Hf2Ni3CuGa2 in P3m1, no. 156 | TASK | DOS near E_F (about ±0.2 eV) 0.320 states/eV per atom
SnAsO4 in I-4m2, no. 119 | LAK | DOS near E_F (about ±0.2 eV) 0.128 states/eV per atom
tetragonal cesium superoxide, under biaxial strain of +2.4% in the (001) plane, other dimensions fixed | r²SCAN (remark: doubtful: the average over energy may be far from the value at the Fermi level itself, and can even change the other way) | DOS near E_F (about ±0.2 eV) 2.354 states/eV per atom
Co3Zn in Imm2, no. 44, lattice parameters set to Rh3Zn values | r²SCAN | DOS near E_F (about ±0.2 eV) 0.916 states/eV per atom | mean Fermi velocity ⟨v_F⟩ 2.572 10⁵ m/s | DOS spin polarization near E_F -70.18 % | largest local spin magnetic moment μ_spin 1.980 Bohr magnetons
Sn2SSe in R3m, on the lattice of Ge2SSe | optPBE-vdW | DOS near E_F (about ±0.2 eV) 0.214 states/eV per atom | mean Fermi velocity ⟨v_F⟩ 4.792 10⁵ m/s
Hf3InO in Cmcm, no. 63, lattice parameters set to Ti3InO values | GGA-PBEsol | DOS near E_F (about ±0.2 eV) 0.410 states/eV per atom
SrPdMnGe2 in I-4m2, no. 119 | MN15-L | DOS near E_F (about ±0.2 eV) 0.391 states/eV per atom | DOS spin polarization near E_F 21.39 % | largest local spin magnetic moment μ_spin 4.176 Bohr magnetons
AgCd6Sn in P4/mmm | r²SCAN (remark: doubtful) | DOS near E_F (about ±0.2 eV) 0.315 states/eV per atom